Computed values

As measured, unstrained BN (hexagonal, P63/mmc) has a band gap of 6.4 eV (approximate). Calculations on hexagonal BN (uniaxial strain ε = +2.4% along [1-100]) with HSE06@PBE yield a calculated bandgap energy of 4.70 eV.
Calculations on Ta3WS8 (Imm2) (+1.2% biaxial strain in the (010) plane) with PBE+D3(BJ) yield a total energy per atom referenced to zero strain of 4.313 meV/atom and a mean in-plane stress (negative in compression) of 3.173 GPa.
With GW (G₀W₀@PBE), we obtain for InScN2 (#123) (uniaxial strain ε = +0.5% along [110]) a calculated bandgap energy of 0.92 eV.
With DFT (PBE), we obtain for AgCuNi2 (#38) (remark: doubtful) a density of states within about 0.2 eV of the Fermi energy of 1.050 states/eV per atom and a spin polarisation near the Fermi level of -39.09 %.
Calculations on Zn4CdMg3O8 (#6) (uniaxial strain ε = +2% along [001]) with DFT (PBEsol) yield a V/N of 12.4 Å^3/atom.
With DFT (LDA), we obtain for AlGaIn2Sb4 (#160) (uniaxial strain ε = -0.5% along [11-20]) a V/N of 30.8 Å^3/atom.
Experimentally, unstrained TiPbO3 (P4mm) has a density of 7.9 g/cm³ (single crystal). Experimentally, unstrained TiPbO3 (tetragonal, P4mm) has a = 3.904, c = 4.151 Å. With DFT (LDA), we obtain for TiPbO3 (#99) (+1.2% equibiaxial strain in (100)) a c-axis length of 4.077 Å, a theoretical density of 8.232 g/cm3, an average nearest-neighbor distance of 1.997 Å, a shortest Pb–neighbor distance in the first coordination shell of 2.499 Å, a distance from lead to the furthest atom in its first coordination sphere of 2.768 Å and a perpendicular strain ε_⊥ along the (100) normal of -0.827 %.
Calculations on HgCdSe2 (#115) with DFT (LDA) yield a V/N of 27.8 Å^3/atom.